Calculated properties

r2SCAN predicts that Zn4HfSnO8 (P2/m) (in the Cd4HfSnO8 lattice) (remark: doubtful) has a hole eff. mass (directional harmonic avg.) of 1.201 m_0.
AM05 predicts that PbZnS2 (R-3m) ((0001) biaxial strain, ε = -1.5%) has a hole eff. mass (directional harmonic avg.) of 0.286 m_0.